Computed values

Formula & Space group & Functional & Result \\
\hline
CH$_3$Cl & P2$_1$/c & rVV10 & volumetric mass density 1.385 g/cm^3; avg. NN distance r$_{NN}$ 1.236 Å; unit-cell parameter a 4.122 Å; b-axis length 8.562 Å; c lattice constant 7.273 Å; conventional-cell β 109.4 ° \\
SrLa$_2$TiO$_6$ & R$\bar{3}$ & HSE06 & volumetric mass density 5.765 g/cm^3; avg. NN distance r$_{NN}$ 2.101 Å; unit-cell parameter a 6.025 Å; c lattice constant 14.00 Å; mean bond length between the Ti site and its 6 nearest neighbours 1.976 Å \\